DFT results

At the HSE06 on r2SCAN geometries level, an O atom (bonded to 2 In, 1 Ga and 1 Zn at 1.92 to 2.44 Å) in reduced-density amorphous InGaZnO4 (ρ = 4.75 g cm⁻³) (sample 5, generated by quenching, no defect introduced) (remark: such values missed their lab check; a learned potential made the glass) shows a quadrupole coupling C_Q of ¹⁷O of -2.67 MHz.